DFT results

At the r²SCAN level, the interface between crystalline MoWN2 and ZrO2, interfacial oxygen 4.5 nm⁻² (remark: a learned potential made the glass) shows a Φm,vac (separated metal slab) of 5.848 eV.
At the r²SCAN level, the interface between crystalline Rh3Nb and ZrO2, interfacial oxygen 2 nm⁻² (remark: a learned potential made the glass) shows a Φm,vac (separated metal slab) of 5.018 eV and a work of separation with slabs frozen at the interface geometry of 3.624 J/m2.
At the r²SCAN level, Nb3Fe on amorphous ZrO2 (remark: a learned potential made the glass) shows a Φm,vac (separated metal slab) of 3.826 eV and a work of separation with slabs frozen at the interface geometry of 3.392 J/m2.
According to r²SCAN, largely disordered Sr3Al on amorphous HfSiO4 with 2 O/nm² between them (remark: a learned potential made the glass) has a Φm,vac (separated metal slab) of 2.621 eV and a work of separation with slabs frozen at the interface geometry of 2.470 J/m2.
At the r²SCAN level, crystalline Ti3HfN4 on amorphous HfSiO4 (remark: a learned potential made the glass) shows a Φm,vac (separated metal slab) of 2.644 eV and a work of separation with slabs frozen at the interface geometry of 1.215 J/m2.
According to r²SCAN, the interface between crystalline Hf3Ta and ZrO2, interfacial oxygen 2 nm⁻² (remark: a learned potential made the glass) has a Φm,vac (separated metal slab) of 3.994 eV and a work of separation with slabs frozen at the interface geometry of 4.458 J/m2.
At the r²SCAN level, the interface between largely disordered Ba3Nb and Al2O3, interfacial oxygen 4.5 nm⁻² (remark: a learned potential made the glass) shows a Φm,vac (separated metal slab) of 2.444 eV.
At the r²SCAN level, the interface between largely disordered Pb3W and ZrO2, interfacial oxygen 7 nm⁻² (remark: a learned potential made the glass) shows a Φm,vac (separated metal slab) of 4.414 eV.